{"formula": "polar orthorhombic zirconium oxide", "case": "Ru atom occupying a Zr lattice site", "xc": "DD-RSH-CAM", "d_min(Ru–O), q = +1 [Å]": 1.86, "Ru dopant offset from the lattice site at q = +1 [Å]": 0.31, "d_min(Ru–O), q = 0 [Å]": 1.90, "Ru dopant offset from the lattice site at q = 0 [Å]": 0.30, "d_min(Ru–O), q = -1 [Å]": 2.00, "Ru dopant offset from the lattice site at q = -1 [Å]": 0.28}
{"formula": "rhombohedral yttrium oxide fluoride", "sg": "R-3m", "case": "interstitial Ru atom", "xc": "DD-RSH-CAM", "d_min(Ru–O), q = +5 [Å]": 1.93, "d_min(Ru–O), q = +4 [Å]": 1.96, "d_min(Ru–O), q = +3 [Å]": 2.09, "d_min(Ru–O), q = +2 [Å]": 2.14, "d_min(Ru–O), q = +1 [Å]": 2.17, "d_min(Ru–O), q = 0 [Å]": 2.36}
{"formula": "rhombohedral lead zirconate titanate 50/50", "sg": "R3m", "case": "Ru atom occupying a Ti lattice site", "xc": "DD-RSH-CAM", "d_min(Ru–O), q = +3 [Å]": 1.88, "Ru dopant offset from the lattice site at q = +3 [Å]": 0.20, "d_min(Ru–O), q = +2 [Å]": 1.86, "Ru dopant offset from the lattice site at q = +2 [Å]": 0.20, "d_min(Ru–O), q = +1 [Å]": 1.89, "Ru dopant offset from the lattice site at q = +1 [Å]": 0.11}
{"formula": "monoclinic hafnium dioxide", "sg": "P21/c", "case": "Ru atom occupying a Hf lattice site", "xc": "HSE06 hybrid DFT", "d_min(Ru–O), q = -1 [Å]": 1.99, "Ru dopant offset from the lattice site at q = -1 [Å]": 0.22, "d_min(Ru–O), q = -2 [Å]": 2.03, "Ru dopant offset from the lattice site at q = -2 [Å]": 0.32, "d_min(Ru–O), q = -4 [Å]": 2.05, "Ru dopant offset from the lattice site at q = -4 [Å]": 0.54}
{"formula": "Y3Al5O12 garnet", "case": "interstitial Ru atom", "xc": "DD-RSH-CAM", "d_min(Ru–O), q = 0 [Å]": 2.08}
{"formula": "cubic strontium titanium oxide", "sg": "Pm-3m", "case": "Ru atom occupying a Ti lattice site", "xc": "r2SCAN meta-GGA", "d_min(Ru–O), q = +1 [Å]": 1.94, "Ru dopant offset from the lattice site at q = +1 [Å]": 0.00, "d_min(Ru–O), q = 0 [Å]": 1.94, "Ru dopant offset from the lattice site at q = 0 [Å]": 0.00, "d_min(Ru–O), q = -1 [Å]": 1.99, "Ru dopant offset from the lattice site at q = -1 [Å]": 0.00}
{"formula": "anatase titania", "case": "Ru atom occupying a Ti lattice site", "xc": "DD-RSH-CAM", "d_min(Ru–O), q = +1 [Å]": 1.92, "Ru dopant offset from the lattice site at q = +1 [Å]": 0.00, "d_min(Ru–O), q = 0 [Å]": 1.93, "Ru dopant offset from the lattice site at q = 0 [Å]": 0.00, "d_min(Ru–O), q = -1 [Å]": 1.97, "Ru dopant offset from the lattice site at q = -1 [Å]": 0.04}